At the RPBE//rev-vdW-DF2 level, the reaction Ni(EtCp)* → Ni* + (EtCp)* on Ni/Si-terminated NiSi(111) (remark: this method puts whole depositions too far uphill) shows a reaction energy (each species adsorbed separately) of -0.09 eV.
At the rev-vdW-DF2 level, AlHCl2(ads) → AlCl2(ads) + H(ads) on IrAl(110) with mixed Al/Ir termination (remark: this method puts whole depositions too far uphill; a bond is so stretched that an adsorbate may be little more than its pieces) shows a reaction energy (each species adsorbed separately) of 0.02 eV.
According to r2SCAN+rVV10, the reaction Y-O + HF → Y-F + H-O of one molecule with one Y-O bond in amorphous Y$_{2}$Si$_{2}$O$_{7}$ network (for one 2.41 Å bond chosen for a low-energy transition state, attacked Y bonded to 8 O, leaving O bonded to 1 Si and 3 Y at 96°, 101° and 151° to that bond) (remark: this method missed its lab check on reaction energies; a learned potential made the glass; other bonds change too; the search is unsure in glasses with a metal; the molecule falls apart with no barrier; the attacked bond doesn't fully break) has a reaction energy (from the free gas and the empty glass, negative if favourable) of -1.69 eV.
According to r2SCAN+rVV10//rev-vdW-DF2, cyclo[C(CH$_{2}$CH$_{3}$)(SiH$_{2}$)CHCHCHCH](ads) → cyclo[C(CH$_{2}$CH$_{3}$)(SiH)CHCHCHCH](ads) + H(ads) over Si-terminated CoSi$_{2}$ (111) (remark: not checked against measurements) has a reaction energy (each species adsorbed separately) of -0.39 eV.
At the r2SCAN+rVV10//rev-vdW-DF2 level, scission of surface-bound RhCl(CO)$_{2}$ into surface-bound RhCl(CO) and CO on Rh(111) predosed with Cl to 3.0 atoms/nm² (slab area 1.01 × 10⁻¹⁴ cm² per cell) (remark: this method puts whole depositions too far uphill; the slab's lower magnetic state isn't used) shows a reaction energy (each species adsorbed separately) of -0.49 eV.
According to rev-vdW-DF2, BCl$_{3}$(ads) → BCl$_{2}$(ads) + Cl(ads) on the W(110) surface (remark: not checked against measurements) has a reaction energy (each species adsorbed separately) of -0.91 eV.
According to r2SCAN+rVV10//rev-vdW-DF2, CH$_{3}$NH(ads) → CH$_{3}$N(ads) + H(ads) on the Ir(111) surface (remark: not checked against measurements) has a reaction energy (each species adsorbed separately) of -0.50 eV.
At the optB88-vdW//rev-vdW-DF2 level, SiOH(ads) → OH(ads) + Si(ads) on the Ru(0001) surface (remark: not checked against measurements) shows a reaction energy (each species adsorbed separately) of 0.79 eV.
According to PBE0-D3(BJ) on r2SCAN+rVV10 geometries, the reaction Si-OH + HF → Si-F + H2O of one molecule with one Si-OH bond in amorphous SiO$_{2}$ network averaging 1/6 OH group per Si atom (model stoichiometry Si$_{36}$O$_{75}$H$_{6}$) (for a single site chosen for its low-energy transition state, bond length 1.62 Å, the Si under attack bound to 4 O and the departing O to 1 H and 1 Si at 118° to that bond) (remark: the same calculation in r2SCAN+rVV10 missed its lab check on reaction energies; the glass is a bond-switching model) has a reaction energy (from the free gas and the empty glass, with the by-product removed to the gas, negative if favourable) of -0.26 eV.
According to RPBE//r2SCAN+rVV10, the reaction EtOH → C2H5O* + H* (by C-H scission, with further changes of bonds; EtOH = ethanol) on pristine C54-TiSi$_{2}$(001) (1.57 nm² of surface per supercell) (remark: not checked against measurements; other bonds change too; the slab has a lower form) has a reaction energy (from the separated reactants to the adsorbed products) of 0.82 eV.
At the optB88-vdW//rev-vdW-DF2 level, NiAl(110), Al/Ni-terminated: C$_{2}$H$_{6}$* → 2 CH$_{3}$* (remark: not checked against measurements) shows a reaction energy (each species adsorbed separately) of 1.18 eV.
At the r2SCAN+rVV10 level, the reaction N-H* + HfCp2Cl2 → N-Hf(C5H5)2Cl* + HCl (HfCp2Cl2 = dichlorobis(cyclopentadienyl)hafnium) on amorphous Si$_{3}$N$_{4}$ surface with 4.3 NH$_{2}$ nm⁻² and 4.3 NH nm⁻² (1.16 nm² of surface per supercell) (remark: not checked against measurements; its edge-sharing tetrahedra may be unusually reactive; one patch of a glass that a learned potential made; the slab has a lower form) shows a reaction energy (from the separated reactants to the separated products) of 0.54 eV.
According to RPBE//rev-vdW-DF2, the reaction CH* → C* + H* on Mo(110) (remark: not checked against measurements) has a reaction energy (each species adsorbed separately) of 0.16 eV.
At the optB88-vdW//rev-vdW-DF2 level, the reaction Al(CH3)(Cp)* → Al(CH3)* + (Cp)* on Al-terminated θ-CuAl2(001) (remark: this method puts whole depositions too far uphill; a bond is so stretched that an adsorbate may be little more than its pieces) shows a reaction energy (each species adsorbed separately) of -0.08 eV.
At the optB88-vdW//rev-vdW-DF2 level, Ti(N(CH$_{3}$)$_{2}$)* → Ti* + N(CH$_{3}$)$_{2}$* over the Si/Ti-terminated Ti$_{5}$Si$_{3}$ (0001) surface (remark: this method puts whole depositions too far uphill; the program warned about an electronic state) shows a reaction energy (each species adsorbed separately) of -0.02 eV.
At the rev-vdW-DF2 level, W(CH$_{3}$NCH$_{2}$)(a) → W(a) + CH$_{3}$NCH$_{2}$(a) on the (112) face of tetragonal WSi$_{2}$ terminated by Si (remark: this method puts whole depositions too far uphill; the surface itself rearranges) shows a reaction energy (each species adsorbed separately) of 1.02 eV.
At the optB88-vdW//rev-vdW-DF2 level, the reaction NbCp(CO)3* → Nb(CO)3* + (Cp)* on Si-terminated NbSi2(10-12) (remark: this method puts whole depositions too far uphill; the surface itself rearranges) shows a reaction energy (each species adsorbed separately) of 0.53 eV.
At the rev-vdW-DF2 level, the reaction MoO2Cl* → MoOCl* + O* on Si-terminated tetragonal MoSi2(112) (remark: this method puts whole depositions too far uphill; the surface itself rearranges) shows a reaction energy (each species adsorbed separately) of -0.12 eV.
According to optB88-vdW//rev-vdW-DF2, scission of surface-bound CNH into surface-bound NH and a carbon adatom on the Al/Rh termination of RhAl(110) (remark: not checked against measurements) has a reaction energy (each species adsorbed separately) of 0.65 eV.
According to rev-vdW-DF2, the reaction Al(CH3)3F* + RuF4* → Al(CH3)2F* + Ru(CH3)F4* on Al-terminated RuAl(100) (remark: this method puts whole depositions too far uphill) has a reaction energy (each species adsorbed separately) of 0.10 eV.
According to r2SCAN+rVV10, the reaction Mo(CO)6 → Mo(CO)5* + CO at a full inhibitor layer of 2,2,6,6-tetramethyl-3,5-heptanedione (enol) (bound by Hthd + OH* → C11H19O2* + H2O; 1.4 per nm²) on a-SiO$_{2}$ with an OH site density of 4.1 sites/nm² (1.45 nm² of surface per supercell) (remark: not checked against measurements; one patch of a glass that a learned potential made; the reference layer relaxed to a lower form; the slab has a lower form) has a reaction energy (from the separated reactants to the adsorbed products) of 0.68 eV.
At the r2SCAN+rVV10 level, the reaction GaCl3(g) → GaCl2* + Cl* (dissociative adsorption) at the two atoms of one dimer (bare Ge and bare Ge) on 2×1-reconstructed Si(001), otherwise H-terminated (slab model with a 2.36 nm² lateral cell) (remark: not checked against measurements) shows a reaction energy (from the separated reactants to the product, at the best site found) of -2.17 eV.
According to rev-vdW-DF2, Ti(NH$_{2}$)Br$_{2}$(ad) → Ti(HBr)(NH)Br(ad) on TiN(100) (N/Ti-terminated) (remark: this method puts whole depositions too far uphill) has a reaction energy (each species adsorbed separately) of 2.41 eV.
According to optB88-vdW//rev-vdW-DF2, the dissociation of adsorbed CH$_{3}$C(C)CH$_{3}$ into adsorbed CH$_{3}$C(C)CH$_{2}$ and H on Mo/N-terminated β-Mo$_{2}$N(001) (remark: not checked against measurements) has a reaction energy (each species adsorbed separately) of -0.02 eV.
According to HSE06-D3(BJ)//r2SCAN+rVV10, the reaction O-H* + Hf(NMe2)4 → O-Hf(NMe2)3* + HNMe2 (Hf(NMe2)4 = tetrakis(dimethylamido)hafnium) at a full inhibitor layer of methanesulfonic acid (bound by MeSO3H + OH* → CH3SO3* + H2O; 4.2 per nm²), less one molecule per cell, on amorphous HfO2 with 6.7 OH per nm² (1.19 nm² cell) (remark: not checked against measurements; one patch of a glass that a learned potential made; the reference layer relaxed to a lower form) has a reaction energy (from the separated reactants to the adsorbed products) of -0.60 eV.
According to optB88-vdW//r2SCAN+rVV10, the reaction aniline → NHPh* + H* (by N-H scission) on amorphous Al2O3 with 7.2 OH per nm² (1.11 nm² cell) (remark: not checked against measurements; one patch of a glass that a learned potential made; other bonds change too; the slab has a lower form) has a reaction energy (from the separated reactants to the adsorbed products) of -0.78 eV.
At the r2SCAN on r2SCAN+rVV10 geometries level, the reaction S-S + HF → S-F + H-S of one molecule with one S-S bond in amorphous GeS$_{2}$ network (lowest among the bonds of this kind examined) (remark: the same calculation in r2SCAN+rVV10 missed its lab check on reaction energies; a learned potential made the glass) shows a reaction energy (from the free gas and the empty glass, negative if favourable) of 0.99 eV.
At the r2SCAN on r2SCAN+rVV10 geometries level, the reaction Si-O + H2S → Si-SH + H-O of one molecule with one Si-O bond in OSG network (SiCOH) of composition Si$_{27}$C$_{18}$O$_{45}$H$_{54}$ with 1.5 silicon atoms per CH3 group (lowest among the bonds of this kind examined) (remark: the same calculation in r2SCAN+rVV10 missed its lab check on reaction energies; the glass is a bond-switching model) shows a reaction energy (from the free gas and the empty glass, negative if favourable) of 0.44 eV.
At the rev-vdW-DF2//r2SCAN+rVV10 level, the reaction P (adatom) + Si (top layer) → P (top layer) + Si (adatom) (an adatom's exchange into the top layer) on clean Si(001)-2x1 (slab model with a 2.36 nm² lateral cell) (remark: not checked against measurements; a bare dimer is flat rather than buckled in some state; the path was followed in a higher electronic state) shows a reaction energy of 0.43 eV.
At the RPBE//rev-vdW-DF2 level, loss of one H from AlH$_{2}$(N(CH$_{3}$)$_{2}$)* to form AlH(N(CH$_{3}$)$_{2}$)* and H* on mixed Al/Co-terminated CoAl(110) (remark: this method puts whole depositions too far uphill) shows a reaction energy (each species adsorbed separately) of -0.17 eV.
According to PBE0-D3(BJ) on r2SCAN+rVV10 geometries, the reaction Si-H + NH3 → Si-NH2 + H2 of one molecule with one Si-H bond in amorphous SiN:H containing 20 at.% hydrogen (modeled as Si$_{44}$N$_{62}$H$_{26}$) (single 1.48 Å bond chosen as typical, d(Si–H) = 1.48 Å and d(Si–N) = 1.71, 1.75, 1.75 Å at the attacked Si, leaving H coordinated to 1 Si) (remark: the same calculation in r2SCAN+rVV10 missed its lab check on reaction energies; the glass is a bond-switching model) has a reaction energy (from the free gas and the empty glass, with the by-product removed to the gas, negative if favourable) of -0.41 eV.
According to optB88-vdW//r2SCAN+rVV10, the reaction O-H* + RuO4 → O-RuO3(OH)* on amorphous Si$_{2}$N$_{2}$O surface terminated with 1.7 NH$_{2}$, 3.4 OH and 3.4 NH groups per nm² (1.18 nm² of surface per supercell) (remark: not checked against measurements; its edge-sharing tetrahedra may be unusually reactive; one patch of a glass that a learned potential made; the slab has a lower form) has a reaction energy (from the separated reactants to the adsorbed products) of 0.08 eV.